DFT results

Al₃Y₂Si₂ (C2/m)
functional: r²SCAN
remark: metallic, and in good metals electrons carry most of the heat
electronic thermal conductivity by Wiedemann Franz at 300 K: 48 W/(m K)
bulk over shear modulus: 1.29
longitudinal sound speed: 6.89 km/s
transverse sound speed: 4.25 km/s
mean sound speed: 4.69 km/s
Debye temperature: 523 K
minimum lattice thermal conductivity: 1.2 W/(m K)

Na₃Ti₂O₁₀P₂F (Fmm2)
functional: r²SCAN
field gradient Vzz (F): 5.79 ×10²¹ V/m²
field gradient's asymmetry (F): 0.28

CuPtSr₂N (P4/mmm)
functional: r²SCAN
volume: 20 Å³/atom

Na₅KH₆ (C2/m)
functional: r²SCAN
electron density of states mass: 0.85 m_e
effective density of conduction states at 300 K: 2e+19 per cm³
distance to the next conduction band: 0.87 eV
hole mass: 2.7 m_e
hole density of states mass: 6.0 m_e
effective density of valence states at 300 K: 3.7e+20 per cm³

GdPoCl (P4/nmm)
functional: r²SCAN+rVV10
energy above hull: 0.0 meV/atom
cohesive energy: 4.62 eV/atom
density: 8.27 g/cm³
formation energy with spin-orbit coupling: -1.871 eV/atom

InV₂Ti₂ (I4/mmm)
functional: r²SCAN
states at the Fermi level: 0.87 per eV per atom

In₈FeSc₂ (P4/mmm)
functional: r²SCAN
nearest neighbours (Fe–In): 2.71 Å
nearest neighbours (In–In): 2.99 Å
nearest neighbours (Sc–In): 3.17 Å

TiHf₂ (Pnma)
functional: r²SCAN
formation energy: 0.0 eV/atom